Simulation summary

crystal; symmetry; system; theory; result
Rb2Zn2AsP; P-6m2; -; r2SCAN+rVV10; calculated Kane energy E_P of the lowest direct interband transition 2.26 eV
SrSnSeS; Pmm2; gap: own, wavelength: 589, thickness: 500; DFT (r2SCAN); calculated Kane energy E_P of the lowest direct interband transition 1.69 eV
CsP5; Imm2; -; DFT (r2SCAN); calculated Kane energy E_P of the lowest direct interband transition 0.01 eV
Ba2MgMoN4; P3121; gap: HSE06, wavelength: 589, thickness: 500; DFT (PBEsol); calculated Kane energy E_P of the lowest direct interband transition 0.03 eV
Cd2B5O9I·H2O; P1; gap: HSE06, wavelength: 532, thickness: 500; DFT (PBEsol); calculated Kane energy E_P of the lowest direct interband transition 0.75 eV
Mg2NbN3; C2/m; -; DFT (r2SCAN); calculated Kane energy E_P of the lowest direct interband transition 0.00 eV
CaGa2AsH2; P1; -; DFT (r2SCAN); "calculated Kane energy E_P of the lowest direct interband transition 6.05 eV; calculated blueshift of the optical absorption onset from the electronic band gap 0.14 eV"
wurtzite gallium phosphide; P63mc; -; DFT (r2SCAN); "calculated Kane energy E_P of the lowest direct interband transition 0.00 eV; calculated blueshift of the optical absorption onset from the electronic band gap 0.77 eV"
Cs3P7; P41; -; DFT (r2SCAN); calculated Kane energy E_P of the lowest direct interband transition 0.14 eV
(BrCl)2(BrF3); P1; -; r2SCAN+rVV10; calculated Kane energy E_P of the lowest direct interband transition 0.02 eV
K3Cu3As2; R-3m; -; DFT (r2SCAN); calculated Kane energy E_P of the lowest direct interband transition 2.40 eV
Cs2BiH; Pnma; -; DFT (r2SCAN); "calculated Kane energy E_P of the lowest direct interband transition 0.00 eV; calculated blueshift of the optical absorption onset from the electronic band gap 0.26 eV"
Ba3LuSb2O9; Immm; gap: G0W0, wavelength: 297, thickness: 500; DFT (r2SCAN); calculated Kane energy E_P of the lowest direct interband transition 1.85 eV
germanium disulfide; P42/nmc; -; r2SCAN+rVV10; calculated Kane energy E_P of the lowest direct interband transition 1.47 eV
Na3Hg6Sn4F23; C2; -; DFT (r2SCAN); calculated Kane energy E_P of the lowest direct interband transition 1.49 eV
RbK2As; Fm-3m; -; r2SCAN+rVV10; "calculated Kane energy E_P of the lowest direct interband transition 6.38 eV; calculated blueshift of the optical absorption onset from the electronic band gap 0.07 eV"
HgNbO3; P21/c; -; DFT (r2SCAN); calculated Kane energy E_P of the lowest direct interband transition 0.04 eV
indium(III) chloride; C2/m; -; r2SCAN+rVV10; calculated Kane energy E_P of the lowest direct interband transition 1.37 eV
Ba2TiGeO6; Fm-3m; -; DFT (r2SCAN); calculated Kane energy E_P of the lowest direct interband transition 0.00 eV
PdICl; P21/c; -; r2SCAN+rVV10; calculated Kane energy E_P of the lowest direct interband transition 0.55 eV
InGa2Al2Sb5; R3m; -; r2SCAN+rVV10; "calculated Kane energy E_P of the lowest direct interband transition 3.32 eV; calculated blueshift of the optical absorption onset from the electronic band gap 0.61 eV"
tantalum(V) nitride; Cmcm; -; DFT (r2SCAN); calculated Kane energy E_P of the lowest direct interband transition 2.20 eV
NbTeI; R3m; -; r2SCAN+rVV10; calculated Kane energy E_P of the lowest direct interband transition 2.02 eV
LiIn3Br6; P21/c; -; r2SCAN+rVV10; calculated Kane energy E_P of the lowest direct interband transition 0.15 eV